r2SCAN and r2SCAN+rVV10 gives tetragonal sodium cadmium tin sulfide Na2CdSnS4 in I-4, #82 an ordinary refractive index of 2.060 and a refractive index for light polarized along the c axis of 2.057.

r²SCAN gives Cu2GaAlSe4 in I-4 an ordinary refractive index of 2.848 and a refractive index for light polarized along the c axis of 2.848.

r²SCAN gives monoclinic Cu2SiS3 in Cc, #9 a refractive index with the optical electric field at polar angle 88° from the z-axis and azimuthal angle 180° from the x-axis of 2.770, a n (E ∥ b) of 2.821 and a refractive index with the optical electric field at polar angle 2° from the z-axis and azimuthal angle 0° from the x-axis of 2.910.

r²SCAN predicts that rhombohedral TiNbP3O12 in R3c, #161 has an ordinary refractive index of 1.889 and a refractive index for light polarized along the c axis of 1.840.